Compound; Case; Theory; Remark; Result
Mo(321) precovered with 10.8 H per nm², with adsorbed Mo(N(CH3)2)4; slab area 1.67 × 10⁻¹⁴ cm² per cell; optB88-vdW//rev-vdW-DF2; the same calculation in rev-vdW-DF2 missed its lab check on clean surfaces; energy of adsorption (negative = exothermic) -2.80 eV
CH3I adsorbed on Al/Cu-terminated θ-CuAl2(101); -; r2SCAN+rVV10//rev-vdW-DF2; the same calculation in rev-vdW-DF2 missed its lab check; "energy of adsorption (negative = exothermic) -0.43 eV; E_form (ref. CH4(g), HI(g), H2(g)) 0.30 eV"
EtSH adsorbed on Ge(100)-(2×1), with one SH and one H on each dimer, and every SH on the same side of the row; molecularly adsorbed at 0.78 per nm²; HSE06-D3//r2SCAN+rVV10; not checked against measurements; adsorption energy, defined as E(adsorbate/surface) − E(surface) − E(free adsorbate) -0.50 eV
CH3CHCHC(CH3)O* on Al/Ru-terminated RuAl(110); -; optB88-vdW//rev-vdW-DF2; the same calculation in rev-vdW-DF2 missed its lab check; "energy of adsorption (negative = exothermic) -2.39 eV; E_form (ref. CH4(g), H2O(g), H2(g)) 2.92 eV"
HCHO/Ru(0001) precovered with dmbd at a density of 1.3 nm⁻²; 1.59 nm² cell, dmbd: 2,3-dimethylbutadiene; RPBE//rev-vdW-DF2; the same calculation in rev-vdW-DF2 missed its lab check on clean surfaces; energy of adsorption (negative = exothermic) -0.56 eV
SiH2I2 adsorbed on the Si-terminated (110) face of Mo3Si after preadsorption of 3.0 CO species per nm²; slab area 1.35 × 10⁻¹⁴ cm² per cell; r2SCAN+rVV10//rev-vdW-DF2; "the same calculation in rev-vdW-DF2 missed its lab check on clean surfaces; it may split as it lands"; energy of adsorption (negative = exothermic) -1.89 eV
HCl adsorbed on Ni-terminated δ-Ni2Si(100) (axes b < a < c) precovered with 9.6 SiCl per nm²; 1.05 nm² cell; optB88-vdW//rev-vdW-DF2; the same calculation in rev-vdW-DF2 missed its lab check on clean surfaces; energy of adsorption (negative = exothermic) -0.25 eV
CH3CH2OH on EtCp-precovered Ir(111) (1.9 EtCp/nm²); slab area 1.61 × 10⁻¹⁴ cm² per cell; rev-vdW-DF2; this method missed its lab check on clean surfaces; energy of adsorption (negative = exothermic) -0.68 eV
Zr(NEtMe)4 adsorbed on bare rutile SnO2(110); molecularly adsorbed at 0.58 per nm²; r2SCAN+rVV10; "not checked against measurements; the gap nearly closes, so it's sensitive to the cell and method; depends on the slab's thickness; at best metastable, as a reacted form is lower in r2SCAN+rVV10"; adsorption energy, defined as E(adsorbate/surface) − E(surface) − E(free adsorbate) -3.25 eV
SF6(ads) on bare β-phase Si3N4(0001); molecularly adsorbed at 0.67 per nm²; RPBE-D3//r2SCAN+rVV10; "not checked against measurements; the surface is metastable, as it has a lower form; at best metastable, as a reacted form is lower in r2SCAN+rVV10"; adsorption energy, defined as E(adsorbate/surface) − E(surface) − E(free adsorbate) -0.15 eV
AlHI2 on η2-CuAl(001) with mixed Al/Cu termination (cell axes ordered b < c < a); -; RPBE//rev-vdW-DF2; the same calculation in rev-vdW-DF2 missed its lab check; "energy of adsorption (negative = exothermic) -1.50 eV; E_f [reference phases: Al(s), HI(g), H2(g)] -2.94 eV"
adsorbed CO on a hydroxylated monoclinic ZrO2(-111) slab with 2.3 terminal OH, 2.3 bridging OH and 2.3 H2O per square nanometre; molecularly adsorbed at 0.75 per nm²; ωB97M-V//r2SCAN+rVV10; not checked against measurements; adsorption energy, defined as E(adsorbate/surface) − E(surface) − E(free adsorbate) -0.42 eV